First-principles data

MgO [Fm-3m, No. 225], substitutional Au impurity at the Mg site / DD-RSH-CAM (remark: this method missed its lab check on levels) / PL band width W(300 K) for hole capture by the -1 state 0.81 eV
α-GeSe, substitutional N impurity at the Se site / DD-RSH-CAM (remark: not converged with the cell's size; a charge may not be stable; this method missed its lab check on levels) / full width at half maximum of the emission band at 300 K for electron capture at charge 0 0.33 eV
4H-SiC [P63mc], Zn on Si's site, on the 2b site with 4 C neighbours at a mean 1.89 Å / DD-RSH-CAM (remark: a charge may not be stable) / full width at half maximum of the emission band at 300 K for electron capture at charge -1 0.41 eV
sinoite (Si2ON2), substitutional Zr impurity at the Si site / DD-RSH-CAM (remark: a charge may not be stable) / PL band width W(300 K) for hole capture by the -1 state 0.76 eV
β-Si3N4 [P63/m], Zn on Si's site / HSE / full width at half maximum of the emission band at 300 K for electron capture at charge -1 0.68 eV
α-Al2O3, substitutional Cr impurity at the Al site / DD-RSH-CAM (remark: this method missed its lab check on levels) / PL band width W(300 K) for hole capture by the -1 state 0.91 eV
trigonal LiNbO3, Al at an interstitial site / DD-RSH-CAM (remark: a lower state may be missing; the guest may have taken a host atom's site; this method missed its lab check on levels) / PL band width W(300 K) for hole capture by the +2 state 0.67 eV
wurtzite GaN, substitutional Sr impurity at the Ga site / HSE (remark: not checked against measurements) / full width at half maximum of the emission band at 300 K for electron capture at charge 0 0.48 eV
ZB InP, Ti at an interstitial site / HSE (remark: a lower state may be missing; this method missed its lab check on levels) / full width at half maximum of the emission band at 300 K for electron capture at charge +3 0.26 eV
B3 AlP, substitutional Ni impurity at the Al site / HSE (remark: this method missed its lab check on levels) / full width at half maximum of the emission band at 300 K for electron capture at charge 0 0.29 eV
cubic BAs [F-43m, No. 216], substitutional Cu impurity at the B site / HSE (remark: this method missed its lab check on levels) / full width at half maximum of the emission band at 300 K for electron capture at charge -1 0.27 eV
greenockite (CdS), Ni at an interstitial site / HSE (remark: a lower state may be missing; this method missed its lab check on levels) / full width at half maximum of the emission band at 300 K for electron capture at charge +2 0.40 eV
m-ZrO2, substitutional Nb impurity at the Zr site / HSE (remark: this method missed its lab check on levels) / PL band width W(300 K) for hole capture by the 0 state 0.67 eV
YAl3N4 [Cm], La on Y's site, an ordered alloy / HSE / full width at half maximum of the emission band at 300 K for electron capture at charge +1 0.61 eV
In3AlAs4 [P-43m], Sb on In's site, an ordered alloy / DD-RSH-CAM / PL band width W(300 K) for hole capture by the +1 state 0.25 eV
α-quartz GeO2 [P3121], Y on Ge's site / DD-RSH-CAM (remark: this method missed its lab check on levels) / full width at half maximum of the emission band at 300 K for electron capture at charge 0 0.86 eV